Calculated properties

Task: estimate the HSE06 on r²SCAN geometries result for an H atom (neighbours Ga at 1.56 Å (which has 3 O); nearest O at 2.76 and 2.79 Å) at an O vacancy holding one H (charge 0; as H on metal; the missing O was bonded to 1 In, 1 Ga and 2 Zn; nearest metals Ga at 1.9 Å, Zn at 2.4 Å, Zn at 2.5 Å, In at 2.9 Å and Ga at 3.4 Å) in a-InGaZnO₄ model prepared by cooling at 270 K/ps (remark: a learned potential made the glass; this form is never the stable one in HSE06).
Answer: s-orbital spin population in the atom's PAW sphere 0.001 electrons